interstitial B at the coincidence interface of tetragonal MoSi2(110) with Ti-terminated TiN(111) (one solute per 0.71 nm² of interface, lattice-matched at 4:9 surface cells with a 0.1° twist, mismatch strain of 0.9% and 0.6% taken up by TiN) was studied in r2SCAN (remark: not checked against measurements; an idealized interface, with no sites tried inside the TiN; the conductor would break within itself first), where its surface segregation energy of an interstitial solute from bulk MoSi2 onto the TiN fracture surface (< 0 when bound) equals -1.69 eV.